Simulation summary

Formula; Space group; Case; Method; Remark; Result; measured
SiWO5; Pm; -; PET-OMAD-S (machine-learned potential); -; lowest zone-centre optic mode frequency (negative when imaginary) 134.4 cm⁻¹; -
TaCu; #187; -; EAM (force field); -; lowest zone-centre optic mode frequency (negative when imaginary) 74.56 cm⁻¹; -
tetragonal WO3; #130; -; GGA-PBEsol; -; lowest zone-centre optic mode frequency (negative when imaginary) -123.7 cm⁻¹; -
AuAlAsCl; #160; -; PBEsol+D3(BJ); -; lowest zone-centre optic mode frequency (negative when imaginary) -41.90 cm⁻¹; -
Mg2AsCl; #156; -; PBE+D3(BJ); -; lowest zone-centre optic mode frequency (negative when imaginary) 85.82 cm⁻¹; -
KLiNb2O6; #155; -; SevenNet-l3i5 (machine-learned potential); -; lowest zone-centre optic mode frequency (negative when imaginary) -213.2 cm⁻¹; -
In2AlSbAs2; #156; -1.6% (0001) biaxial strain; GGA-PBEsol; -; lowest zone-centre optic mode frequency (negative when imaginary) 30.99 cm⁻¹; -
Pb2HfTiO6; #123; -; MACE-MPA-0+D3(BJ) (machine-learned potential); -; lowest zone-centre optic mode frequency (negative when imaginary) -182.9 cm⁻¹; -
BaTiO3; #38; -; GGA-PBEsol; doubtful; lowest zone-centre optic mode frequency (negative when imaginary) -73.34 cm⁻¹; -
AgO4I; #121; +1% (001) biaxial strain; vdW-DF-C09; -; lowest zone-centre optic mode frequency (negative when imaginary) 76.24 cm⁻¹; -
β-SiC; -; -3% biaxial strain parallel to (001), zero out-of-plane strain; SCAN; -; lowest zone-centre optic mode frequency (negative when imaginary) 838.5 cm⁻¹; -
wurtzite GaN; #186; -1% (0001) biaxial strain; r²SCAN; -; lowest zone-centre optic mode frequency (negative when imaginary) 141.3 cm⁻¹; -
WTaRh3Al7; #149; -; PET-OMAD-S (machine-learned potential); -; lowest zone-centre optic mode frequency (negative when imaginary) 76.90 cm⁻¹; -
La2Si2O7; #11; -; GGA-PBEsol; -; "lowest zone-centre optic mode frequency (negative when imaginary) 59.77 cm⁻¹; ε∞ (isotropic average) 3.384; directionally averaged long-wavelength refractive index 1.840"; La2Si2O7 (phase not stated): refractive index = 1.762 (at 589 nm, greatest principal value)
ordered Zr0.5Hf0.5O2; #13; -; PET-MAD-S 1.6 (machine-learned potential); -; lowest zone-centre optic mode frequency (negative when imaginary) 110.1 cm⁻¹; -
SnSi2O6; #5; uniaxial strain ε = -3% along [100]; GGA-PBEsol; -; lowest zone-centre optic mode frequency (negative when imaginary) 113.5 cm⁻¹; -
ordered CdSe0.75Te0.25; #156; uniaxial strain ε = -3% along [0001]; bond-order (force field); -; lowest zone-centre optic mode frequency (negative when imaginary) 33.99 cm⁻¹; -
AlH3; #167; uniaxial strain ε = +2% along [0001]; r²SCAN; -; lowest zone-centre optic mode frequency (negative when imaginary) 319.5 cm⁻¹; -
ordered MgS0.8Se0.2; #160; -; PET-OMAD-S (machine-learned potential); -; lowest zone-centre optic mode frequency (negative when imaginary) 38.13 cm⁻¹; -
Cs2RbBiF6; Fm-3m; -; PET-MAD-S 1.6 (machine-learned potential); -; lowest zone-centre optic mode frequency (negative when imaginary) -79.55 cm⁻¹; -
Ti3VSi4; #6; -; PET-OMAD-S (machine-learned potential); -; lowest zone-centre optic mode frequency (negative when imaginary) 174.7 cm⁻¹; -
ordered Ta0.5Nb0.5C; #166; -; GGA-PBEsol; -; lowest zone-centre optic mode frequency (negative when imaginary) 106.8 cm⁻¹; -
Ti2Sn3O10; #136; -; GGA-PBE; -; lowest zone-centre optic mode frequency (negative when imaginary) 74.09 cm⁻¹; -
Ge3Si; R3m; -; DFT-LDA; -; lowest zone-centre optic mode frequency (negative when imaginary) 66.32 cm⁻¹; -